Calculated properties

Formula  Space group  System  Method  Calculated band gap E_g [eV]
LiCrSe₂  P-3m1  (11-20) surface, 10.9 Å slab  HISS  1.2